{"compound": "diamond (C)", "system": "v_C-Ge_C pair, charge +1, spin 1/2, about C2h symmetry, nucleus: C with 4 C at 1.53 to 1.55 Å, 2.44 Å from the atom with the most spin, mean of 4 alike", "method": "PBEsol on HSE06 geometries", "isotropic ¹³C hyperfine coupling constant [MHz]": 6.73, "axial component b of the carbon-13 hyperfine tensor (A∥ = a + 2b) [MHz]": 2.42, "N↑ − N↓ in the atom's Voronoi cell [electrons]": 0.016}
{"compound": "amorphous SiO2 with 4.1 F per nm²", "system": "etch step (*O)SiF3 + Cl(g) → *O• + SiClF3(g) (Cl• breaking the last Si-O back bond, from the Si side; once the site has reacted with 2 HF), at a site where one Si atom starts bonded to F at 1.56, F at 1.57, F at 1.57, O at 1.60 Å, 1.45 nm² cell", "method": "HSE06-D3(BJ)//r2SCAN+rVV10", "remark": "this method missed its lab check on barriers; one patch of a glass that a learned potential made; one site of one small amorphous model; semilocal DFT tends to lower or remove radicals' barriers; the surface is metastable, as it has a lower form", "energy barrier from the adsorbed state [eV]": 1.54, "reverse barrier height referenced to the adsorbed products [eV]": 0.35, "highest overall barrier between any state and a later state, with the desorption step counted [eV]": 1.72}
{"compound": "CH3OH adsorbed on Ir(111) precovered with 1.9 hfac per nm²", "system": "1.61 nm² cell, hfac: hexafluoroacetylacetonate", "method": "RPBE//rev-vdW-DF2", "remark": "the same calculation in rev-vdW-DF2 missed its lab check on clean surfaces", "surface binding energy of the adsorbate, Eb (negative if bound) [eV]": 0.27}
{"compound": "4H-SiC(0001) surface with 1 ML OH (one per outermost Si atom)", "system": "ordered monolayer of the aminosilane C10H17NSi (O-H* + R-SiMe2(NMe2) → O-SiMe2R* + HNMe2, R = phenyl), 1-molecule cell, 2.44 molecules/nm²", "method": "r2SCAN+rVV10 on rev-vdW-DF2 geometries", "remark": "not checked against measurements; on the hexagonally stacked one of this polytype's two terraces", "ΔE_rxn per molecule (vs uncoated surface + gas, negative if favourable) [eV]": -0.08}